Simulation summary

[RPBE] cubic ZrAl3(111) surface: adsorption energy of O by RPBE = -1.37 eV
[RPBE] orthorhombic KCo3O6(001) surface (Cmcm, no. 63), slab: large: adsorption energy of O by RPBE = 3.25 eV, adsorption energy of OOH by RPBE = 3.73 eV, adsorption energy of O less that of OOH by RPBE = -0.48 eV
[RPBE] triclinic Ni4Pt7(112) surface (P-1, no. 2): adsorption energy of O by RPBE = 0.87 eV, adsorption energy of OH by RPBE = 0.48 eV, adsorption energy of O less that of OH by RPBE = 0.39 eV
[RPBE] Fe5Pt4Au (P4/mmm), (001) surface: adsorption energy of O by RPBE = 0.17 eV